First-principles data

[r2SCAN+rVV10] C14H6CoKN2O8 (I41/a, no. 88): energy cost of exfoliation per unit area (ΔE_exf) = 30.8 meV Å⁻², per-atom exfoliation energy = 45 meV/atom, monolayer E_vac − E_VBM = 4.74 eV, E_vac − E_CBM (monolayer) = 2.07 eV
[r2SCAN+rVV10] Cd2Br3F (C2/m, no. 12): energy cost of exfoliation per unit area (ΔE_exf) = 8.6 meV Å⁻², per-atom exfoliation energy = 35 meV/atom, exfoliation energy E_exf referenced to a more stable stacking sequence = 10.4 meV Å⁻², monolayer E_vac − E_VBM = 7.48 eV
[r2SCAN+rVV10] Eu2TeBr2 (R-3m, no. 166): energy cost of exfoliation per unit area (ΔE_exf) = 11.2 meV Å⁻², per-atom exfoliation energy = 40 meV/atom, exfoliation energy E_exf referenced to a more stable stacking sequence = 12.8 meV Å⁻²
[r2SCAN+rVV10] PtPd2Te6 (C2/m, no. 12): energy cost of exfoliation per unit area (ΔE_exf) = 25.2 meV Å⁻², per-atom exfoliation energy = 114 meV/atom, exfoliation energy E_exf referenced to a more stable stacking sequence = 34.1 meV Å⁻²
[r2SCAN+rVV10] BiSnAs (C2/m, no. 12): energy cost of exfoliation per unit area (ΔE_exf) = 63.1 meV Å⁻², per-atom exfoliation energy = 149 meV/atom, monolayer DOS at E_F = 0.45 per eV per atom, single-layer work function Φ = 4.75 eV, layer thickness d (between outermost atomic centres) = 9.67 Å
[r2SCAN+rVV10] AsP3 (Pm): energy cost of exfoliation per unit area (ΔE_exf) = 11.1 meV Å⁻², per-atom exfoliation energy = 60 meV/atom, exfoliation energy without layer relaxation = 28.8 meV Å⁻², vacuum level difference between the two sides of the monolayer = 0.27 eV
[r2SCAN+rVV10] NbTi2Se6 (C2/m, no. 12): energy cost of exfoliation per unit area (ΔE_exf) = 20.2 meV Å⁻², per-atom exfoliation energy = 72 meV/atom, exfoliation energy E_exf referenced to a more stable stacking sequence = 22.8 meV Å⁻², monolayer DOS at E_F = 0.39 per eV per atom, single-layer work function Φ = 5.28 eV
[r2SCAN+rVV10] Ge4As2Te7 (R-3m, no. 166): energy cost of exfoliation per unit area (ΔE_exf) = 20.6 meV Å⁻², per-atom exfoliation energy = 23 meV/atom, monolayer E_vac − E_VBM = 4.45 eV
[r2SCAN+rVV10] C12H10Cd2N16 (P-1, no. 2): energy cost of exfoliation per unit area (ΔE_exf) = 19.3 meV Å⁻², per-atom exfoliation energy = 23 meV/atom, exfoliation energy without layer relaxation = 23.6 meV Å⁻², monolayer E_vac − E_VBM = 4.75 eV
[r2SCAN+rVV10] PdNiTe4 (P2/m, no. 10): energy cost of exfoliation per unit area (ΔE_exf) = 37.8 meV Å⁻², per-atom exfoliation energy = 171 meV/atom, monolayer DOS at E_F = 0.37 per eV per atom, single-layer work function Φ = 4.57 eV, layer thickness d (between outermost atomic centres) = 2.81 Å
[r2SCAN+rVV10] HfHSBr (R3m, no. 160): energy cost of exfoliation per unit area (ΔE_exf) = 22.6 meV Å⁻², per-atom exfoliation energy = 60 meV/atom, exfoliation energy E_exf referenced to a more stable stacking sequence = 23.1 meV Å⁻², vacuum level difference between the two sides of the monolayer = 1.65 eV
[r2SCAN+U+rVV10] Cr3P4O16 (Cccm, no. 66): energy cost of exfoliation per unit area (ΔE_exf) = 9.9 meV Å⁻², per-atom exfoliation energy = 14 meV/atom, exfoliation energy E_exf referenced to a more stable stacking sequence = 11.5 meV Å⁻², monolayer DOS at E_F = 0.29 per eV per atom
[r2SCAN+rVV10] ZrLa4N4 (R-3m, no. 166): energy cost of exfoliation per unit area (ΔE_exf) = 87.0 meV Å⁻², per-atom exfoliation energy = 104 meV/atom, exfoliation energy E_exf referenced to a more stable stacking sequence = 92.1 meV Å⁻², monolayer DOS at E_F = 0.40 per eV per atom, single-layer work function Φ = 3.29 eV
[r2SCAN+rVV10] Nb3IrS8 (C2/c, no. 15): energy cost of exfoliation per unit area (ΔE_exf) = 23.1 meV Å⁻², per-atom exfoliation energy = 75 meV/atom, monolayer DOS at E_F = 0.32 per eV per atom, single-layer work function Φ = 5.43 eV, layer thickness d (between outermost atomic centres) = 3.32 Å
[r2SCAN+rVV10] SrZnSbBr (R-3m): energy cost of exfoliation per unit area (ΔE_exf) = 12.0 meV Å⁻², per-atom exfoliation energy = 26 meV/atom, monolayer E_vac − E_VBM = 4.75 eV, E_vac − E_CBM (monolayer) = 4.40 eV
[r2SCAN+rVV10] UO2Cl (Cmcm): energy cost of exfoliation per unit area (ΔE_exf) = 14.5 meV Å⁻², per-atom exfoliation energy = 29 meV/atom, monolayer E_vac − E_VBM = 6.84 eV
[r2SCAN+rVV10] BiNiZr (Cmcm, no. 63): energy cost of exfoliation per unit area (ΔE_exf) = 29.9 meV Å⁻², per-atom exfoliation energy = 66 meV/atom, monolayer DOS at E_F = 0.53 per eV per atom, single-layer work function Φ = 4.28 eV, layer thickness d (between outermost atomic centres) = 6.78 Å
[r2SCAN+rVV10] YCl (R-3m): energy cost of exfoliation per unit area (ΔE_exf) = 13.7 meV Å⁻², per-atom exfoliation energy = 41 meV/atom, monolayer DOS at E_F = 0.61 per eV per atom, single-layer work function Φ = 3.93 eV, single-layer total magnetization = 0.86 μB per formula unit
[r2SCAN+U+rVV10] NiO2 (R-3m, no. 166): energy cost of exfoliation per unit area (ΔE_exf) = 14.6 meV Å⁻², per-atom exfoliation energy = 32 meV/atom, exfoliation energy E_exf referenced to a more stable stacking sequence = 22.3 meV Å⁻², monolayer E_vac − E_VBM = 9.14 eV
[r2SCAN+U+rVV10] FeVCl6 (C2/c): energy cost of exfoliation per unit area (ΔE_exf) = 12.4 meV Å⁻², per-atom exfoliation energy = 50 meV/atom, monolayer E_vac − E_VBM = 7.35 eV, E_vac − E_CBM (monolayer) = 5.97 eV
[r2SCAN+rVV10] CdOHCl (P63mc, no. 186): energy cost of exfoliation per unit area (ΔE_exf) = 47.4 meV Å⁻², per-atom exfoliation energy = 138 meV/atom, exfoliation energy without layer relaxation = 69.8 meV Å⁻², vacuum level difference between the two sides of the monolayer = 3.92 eV, layer thickness d (between outermost atomic centres) = 3.53 Å
[r2SCAN+rVV10] AuInSe2 (P-421m): energy cost of exfoliation per unit area (ΔE_exf) = 22.4 meV Å⁻², per-atom exfoliation energy = 95 meV/atom, monolayer E_vac − E_VBM = 6.39 eV
[r2SCAN+rVV10] ZrHf3S8 (R-3m, no. 166): energy cost of exfoliation per unit area (ΔE_exf) = 16.1 meV Å⁻², per-atom exfoliation energy = 62 meV/atom, exfoliation energy E_exf referenced to a more stable stacking sequence = 17.9 meV Å⁻², monolayer E_vac − E_VBM = 6.73 eV
[r2SCAN+rVV10] MoTe2 (P-6m2, no. 187): energy cost of exfoliation per unit area (ΔE_exf) = 20.0 meV Å⁻², per-atom exfoliation energy = 72 meV/atom, exfoliation energy E_exf referenced to a more stable stacking sequence = 22.8 meV Å⁻², monolayer E_vac − E_VBM = 5.08 eV
[r2SCAN+rVV10] TaMn2S6 (C2/m, no. 12): energy cost of exfoliation per unit area (ΔE_exf) = 19.1 meV Å⁻², per-atom exfoliation energy = 63 meV/atom, exfoliation energy E_exf referenced to a more stable stacking sequence = 20.5 meV Å⁻², monolayer DOS at E_F = 0.18 per eV per atom, single-layer work function Φ = 5.56 eV
[r2SCAN+rVV10] Tl2S (P31m, no. 157): energy cost of exfoliation per unit area (ΔE_exf) = 23.2 meV Å⁻², per-atom exfoliation energy = 111 meV/atom, vacuum level difference between the two sides of the monolayer = 0.01 eV
[r2SCAN+U+rVV10] FeSO3·3H2O (P21/c, no. 14): energy cost of exfoliation per unit area (ΔE_exf) = 41.5 meV Å⁻², per-atom exfoliation energy = 53 meV/atom, exfoliation energy without layer relaxation = 61.8 meV Å⁻², monolayer E_vac − E_VBM = 4.57 eV
[r2SCAN+rVV10] C7H14ClN10O6Pr (P-1, no. 2) (remark: 4f levels left out): energy cost of exfoliation per unit area (ΔE_exf) = 33.5 meV Å⁻², per-atom exfoliation energy = 38 meV/atom, exfoliation energy without layer relaxation = 44.4 meV Å⁻², monolayer E_vac − E_VBM = 6.43 eV
[r2SCAN+rVV10] ScPSe3 (R-3, no. 148): energy cost of exfoliation per unit area (ΔE_exf) = 17.8 meV Å⁻², per-atom exfoliation energy = 65 meV/atom, monolayer DOS at E_F = 0.44 per eV per atom, single-layer work function Φ = 4.29 eV, layer thickness d (between outermost atomic centres) = 3.35 Å
[r2SCAN+U+rVV10] W4PCl11 (P1, no. 1): energy cost of exfoliation per unit area (ΔE_exf) = 11.8 meV Å⁻², per-atom exfoliation energy = 46 meV/atom, vacuum level difference between the two sides of the monolayer = 0.01 eV, layer thickness d (between outermost atomic centres) = 5.31 Å
[r2SCAN+rVV10] Ti3MnS8 (R-3m, no. 166): energy cost of exfoliation per unit area (ΔE_exf) = 18.6 meV Å⁻², per-atom exfoliation energy = 61 meV/atom, exfoliation energy E_exf referenced to a more stable stacking sequence = 20.9 meV Å⁻², monolayer E_vac − E_VBM = 6.01 eV, E_vac − E_CBM (monolayer) = 5.82 eV
[r2SCAN+rVV10] TaZrSe4 (P2/m, no. 10): energy cost of exfoliation per unit area (ΔE_exf) = 21.9 meV Å⁻², per-atom exfoliation energy = 83 meV/atom, monolayer DOS at E_F = 0.35 per eV per atom, single-layer work function Φ = 5.01 eV, layer thickness d (between outermost atomic centres) = 3.24 Å